Simulation summary

- SnO2:W (P42/mnm, 6.25% of the Sn sublattice, [W] = 1.7×10²¹ cm⁻³), without spin-orbit coupling, periodic arrangement of neutral dopant atoms, undoped bulk r2SCAN cell dimensions: HSE06 on r2SCAN geometries (remark: not checked against measurements; dopant states pin the Fermi level, so the carrier count is an estimate) W share of the CB edge 3.6 %, minority-spin CBM minus majority-spin CBM 0.003 eV
- P42/mnm phase of SnO2 in which tungsten substitutes for 3.12% of the tin atoms (8.6×10²⁰ dopants per cm³), without spin-orbit coupling, periodic arrangement of neutral dopant atoms, undoped bulk r2SCAN cell dimensions: LAK on r2SCAN geometries (remark: not checked against measurements) W share of the CB edge 1.1 %, minority-spin CBM minus majority-spin CBM -0.005 eV
- heavily tungsten-doped β-Ga2O3 (C2/m) with dopants occupying 8.33% of the gallium sites (3.2×10²¹ atoms/cm³), neutral dopant in a periodic supercell, site coordinated by 6 O, undoped r2SCAN lattice parameters, C_s site symmetry, without SOC: r2SCAN (remark: not checked against measurements; dopant states pin the Fermi level, so the carrier count is an estimate) W share of the CB edge 13 %, minority-spin CBM minus majority-spin CBM 0.020 eV
- β-Ga2O3 (C2/m) containing W_Ga defects at 6.3×10²⁰ cm⁻³ (1.67% of all Ga sites), neutral dopant in a periodic supercell, site coordinated by 6 O, undoped r2SCAN lattice parameters, C_s site symmetry, without SOC: r2SCAN (remark: not checked against measurements; dopant states pin the Fermi level, so the carrier count is an estimate) W share of the CB edge 6.0 %, minority-spin CBM minus majority-spin CBM 0.000 eV
- In2O3 (Ia-3) at a substitutional W doping level of 1.9×10²¹/cm³ (6.25% of In positions), neutral dopants periodically arranged on sites of symmetry 2 with 6-fold oxygen coordination, undoped lattice constants from r2SCAN, SOC omitted: LAK on r2SCAN geometries (remark: not checked against measurements; another form is close in energy, and other methods may prefer it) W share of the CB edge 1.9 %, minority-spin CBM minus majority-spin CBM 0.049 eV
- InGaZnO4 in the R3m structure with 11.1% W occupancy of the Ga positions (dopant density 1.4×10²¹ cm⁻³), layered Ga/Zn ordering, periodically repeated neutral impurities of C_s symmetry, r2SCAN lattice of the pure host crystal, spin-orbit coupling not included: HSE06 on r2SCAN geometries (remark: not checked against measurements; another form is close in energy, and other methods may prefer it) W share of the CB edge 1.2 %, minority-spin CBM minus majority-spin CBM 0.033 eV
- SnO2:W (P42/mnm, 4.17% of the Sn sublattice, [W] = 1.1×10²¹ cm⁻³), without spin-orbit coupling, periodic arrangement of neutral dopant atoms, undoped bulk r2SCAN cell dimensions: HSE06 on r2SCAN geometries (remark: not checked against measurements; dopant states pin the Fermi level, so the carrier count is an estimate) W share of the CB edge 1.6 %, minority-spin CBM minus majority-spin CBM 0.001 eV
- β-Ga2O3 (C2/m) containing W_Ga defects at 9.5×10²⁰ cm⁻³ (2.5% of all Ga sites), r2SCAN cell dimensions of the dopant-free crystal, periodic neutral dopants on 6-coordinate sites with O ligands, spin-orbit effects excluded: TASK on r2SCAN geometries (remark: not checked against measurements) W share of the CB edge 2.3 %, minority-spin CBM minus majority-spin CBM 0.022 eV
- InGaZnO4 (space group R3m) with 6.25% W substitution on the In sublattice (7.7×10²⁰ cm⁻³), crystal with Ga and Zn in separate layers, periodic array of neutral dopants, at the undoped r2SCAN lattice, site symmetry 3m, no spin-orbit coupling: r2SCAN (remark: not checked against measurements; dopant states pin the Fermi level, so the carrier count is an estimate) W share of the CB edge 4.4 %, minority-spin CBM minus majority-spin CBM 0.054 eV
- In2O3 in the Ia-3 structure with 3.12% substitution of In by W (9.5×10²⁰ cm⁻³), neutral dopants periodically arranged on sites of symmetry 2 with 6-fold oxygen coordination, undoped lattice constants from r2SCAN, SOC omitted: TASK on r2SCAN geometries (remark: not checked against measurements; another form is close in energy, and other methods may prefer it) W share of the CB edge 2.7 %, minority-spin CBM minus majority-spin CBM 0.061 eV